r²SCAN gives an interstitial oxygen atom (O_i) in CGaTi6 (R-3, no. 148) a binding energy E_b of one inserted O atom of 5.14 eV, a relaxation volume of one O interstitial of 4.9 Å^3 and a change in total magnetization of the cell upon insertion of one O atom of -1 μB.